DFT results

## baddeleyite-type HfO₂, Nb_Hf center, overall spin moment 1 μB when the defect charge is 0, 2 μB when it is -1
DFT-r2SCAN results
remark: the host also self-traps holes; such energies were too low in their lab check
vertical emission energy for recombination of a valence band hole with the defect in charge state -1: 2.93 eV
optical ionization energy (vertical) for hole detrapping from charge 0: 4.52 eV